{"compound": "Si atom at the [1-210]-axis symmetric tilt grain boundary on the (20-21) plane of hcp Ru", "system": "Ru-site substitution, d = 2.2 Å from the GB plane, GB area per solute 0.72 nm²", "method": "r2SCAN meta-GGA", "remark": "this method missed its lab check", "impurity segregation energy with respect to the substitutional position in bulk Ru (negative = attractive) [eV]": -0.25}